compound & system & functional & remark & result \\
\hline
bare, unpassivated (110) NiAl & Ta atom (bonded to 5 Cl, and to Ni of the surface) of intact adsorbed TaCl5, at a coverage of 1.08/nm² & PBEsol ΔSCF on r2SCAN+rVV10 geometries & not checked against measurements; less sure for a transition metal in a compound & work-function-corrected Ta 4f7/2 binding energy shift vs. Ta with 5 bonded Cl neighbours in TaCl5 vapour (Φ of the adsorbate-free surface added) -4.16 eV \\
F interstitial in amorphous In2O3 & fluoride site at q = -1, F–In bond lengths 2.22 and 2.24 Å, Fermi level at the CBM, referenced to ½F2 & HSE06 (relaxed in HSE06) & a learned potential made the glass; not checked against measurements; one site in one model & formation energy in charge state -1 -2.57 eV \\
clean monoclinic HfO2(-111) surface & Br atom (bonded to Hf of the surface) of reacted HBr (split into Br (on Hf) and H (on O)), at a coverage of 0.76/nm² & r2SCAN on r2SCAN+rVV10 geometries & other products may be lower & net Bader charge of the bromine atom in the ground state -0.70 e; Bader charge of Br with the core hole (hole charge included) 0.05 e; number of electrons gained by the adsorbate on core-hole formation from Bader analysis, which overestimates the charge transfer 0.25 \\
the Σ21 (541)[-111] symmetric tilt grain boundary in CsCl-type RhAl & - & RPBE & not checked against measurements & separation energy 2.32 J/m² \\